DFT results

Ti3Al3CN5 [P3m1, no. 156] / r²SCAN+rVV10 (remark: doubtful: it includes the strain energy of another functional's geometry) / ΔEf: -1.55 eV per atom
tetragonal barium metatitanate [P4mm, no. 99] / SOGGA / ΔEf: -3.21 eV per atom; vs expt.: formation enthalpy = -1659.8 kJ/mol (298 K)
Ag2IrCl6 [R-3, no. 148] / r²SCAN+D3(BJ)-ATM / ΔEf: -0.69 eV per atom
TaCr8 [I4/mmm, no. 139] / r2SCAN / ΔEf: 0.29 eV per atom
YCo2P2 [I4/mmm] / LDA / ΔEf: -1.20 eV per atom
CdZn4S2Se3 [R3m, no. 160] / PBEsol / ΔEf: -0.68 eV per atom
Mo3P2 [P4/mbm, no. 127] / LAK / ΔEf: -0.21 eV per atom
TlNiGaF6 [P312] / LDA (remark: doubtful: it includes the strain energy of another functional's geometry) / ΔEf: -2.23 eV per atom
cubic magnesium dioxide / r2SCAN / ΔEf: -1.94 eV per atom; vs expt.: formation enthalpy = -148.9 kcal/mol (298 K)
CaTl2Bi2 [I4/mmm] / PET-MAD-S 1.6 (machine-learned potential) / ΔEf: -0.26 eV per atom
Hf3Ga5 [Pmmm, no. 47] / PBEsol / ΔEf: -0.48 eV per atom
Ba2CuNi3P8 [P-4m2, no. 115] / PBEsol / ΔEf: -0.68 eV per atom
Sc2RuNi [P4/mmm, no. 123] / revTPSS (remark: doubtful: it includes the strain energy of another functional's geometry) / ΔEf: -0.52 eV per atom
Pd3TeSe5 [R3] / r2SCAN / ΔEf: -0.32 eV per atom
L12 NbRu3 [Pm-3m, no. 221] / MACE-MPA-0 (machine-learned potential) / ΔEf: -0.11 eV per atom
calcium zirconium trioxide [P4/mbm, no. 127] / PBEsol / ΔEf: -3.35 eV per atom; vs expt.: CaZrO3 (Pnma): formation enthalpy = -1766.9 kJ/mol (298 K)